Computed values

ferroelectric LiNbO$_{3}$ (space group R3c, No. 161), Mn at the Nb position (MnNb) by r²SCAN -> d$_{NN}$(Mn–O) at q = +2 1.64 angstrom, distance of the Mn atom from the lattice site, charge +2 0.03 angstrom, d$_{NN}$(Mn–O) at q = +1 1.68 angstrom, distance of the Mn atom from the lattice site, charge +1 0.04 angstrom, d$_{NN}$(Mn–O) at q = -2 1.87 angstrom, distance of the Mn atom from the lattice site, charge -2 0.07 angstrom